Computed values

Q: What does r²SCAN give for the 12 O atoms (those within 4 Å of the defect) at an O vacancy holding one H (charge +1; as H on metal; the missing O was bonded to 2 In and 1 Zn; nearest metals In at 1.9 Å, In at 2.0 Å, In at 3.2 Å, Zn at 3.4 Å and In at 3.4 Å) in amorphous InGaZnO4 with a low mass density of 5.53 g cm⁻³ (remark: not checked against measurements; a learned potential made the glass; includes a lasting rearrangement of the glass; without the cell's charged background, about 0.2 eV higher per unit of positive charge)?
A: The mean initial-state chemical shift in O 1s binding energy with respect to the same sites in the defect-free host is -0.12 eV.